Calculations on the band of the rock of NH2 bonded to Si (5 modes per cell) at the reacting site before the step N-H* + Hf(NMe2)4 → N-Hf(NMe2)3* + HNMe2 on β-Si3N4(0001) with 6.0 NH2 and 6.0 NH per nm² (1.5 nm² cell) with r2SCAN+rVV10 (remark: not checked against measurements) yield an infrared intensity (per cell, field normal to the surface) of 7.3 km/mol.

Calculations on an asymmetric tilt grain boundary in fcc Cu with tilt axis [111], θ = 56.4° and GB planes (-5 9 -4)/(-18 7 11) with PBEsol + Landauer transport (remark: the same calculation in r2SCAN missed its lab check; a lower structure may exist; may depend on the cell's size; may not be converged) yield a specific resistance of 0.155 fΩ m², a mean electron reflection probability (incident from the (-5 9 -4) grain) of 14.7 %, a mean electron reflection probability (incident from the (-18 7 11) grain) of 15.2 % and a Landauer conductance per area of 0.9656 ×10¹⁵ S/m².

With transition-state theory on optB88-vdW//r2SCAN+rVV10, we obtain for the reaction O-H* + Ru(tmm)(CO)3 → O-Ru(CO)3(tmm·H)* (Ru(tmm)(CO)3 = tricarbonyl(trimethylenemethane)ruthenium) at a full inhibitor layer of CF3COOH (bound by CF3COOH + OH* → C2O2F3* + H2O; 3.4 per nm²), less one molecule per cell, on amorphous SiO2 with 4.1 OH per nm² (1.45 nm² cell, gas at 10 Pa) (remark: not checked against measurements; from a constrained structure, not a true saddle; one patch of a glass that a learned potential made; the product can fall back, so it assumes a further step that takes 1 s; the slab has a lower form; with estimated vibrations) a log10 of the net rate per site in s⁻¹, ignoring competing reactions (150 °C) of -9.5, a log10 of the net rate per site in s⁻¹, ignoring competing reactions (250 °C) of -10.4 and a log10 of the net rate per site in s⁻¹, ignoring competing reactions (350 °C) of -11.1.

With ωB97M-V//ωB97X-D3(BJ), we obtain for gaseous AuCl3 (name: gold trichloride) a change in the cation's energy on relaxing from the neutral's geometry (the cation is rearranged) of -1.21 eV and a change in the anion's energy on relaxing from the neutral's geometry of -0.37 eV.

With RPBE-D3//r2SCAN+rVV10, we obtain for hexafluoroacetylacetone (enol) adsorbed on bare amorphous InGaZnO4 (non-dissociative adsorption, θ = 0.86 nm⁻²) (remark: not checked against measurements; one small patch, and a learned potential made the glass; at best metastable, as a reacted form is lower in r2SCAN+rVV10; a bond of the surface opens) an adsorption energy (negative if bound) of -1.32 eV.

With optB88-vdW//r2SCAN+rVV10, we obtain for the reaction Cl* + MoO2Cl2 → MoO2Cl3* (bound by one of its O in the place of that Cl) on Si(100)-(2×1), with one Cl on each dimer atom (1.18 nm² cell) (remark: not checked against measurements) a reaction energy (from the separated reactants to the adsorbed products) of -0.44 eV.

Calculations on HfCl4 adsorbed on a full inhibitor layer of methanesulfonic acid (bound by MeSO3H → CH3SO3* + ½ H2; 6.1 per nm²) on bare W(110) (1.48 nm² cell, gas at 10 Pa) with transition-state theory on optB88-vdW//r2SCAN+rVV10 (remark: not checked against measurements; with estimated vibrations) yield a log10 of the equilibrium fractional coverage by the intact molecule, ignoring reactions (250 °C) of -3.9.

Calculations on the gas-phase dissociation TeMe(NHMe) → TeMe + NHMe with r2SCAN-D4//ωB97X-D3(BJ) (remark: not checked against measurements) yield a bond dissociation energy at 0 K of 1.74 eV.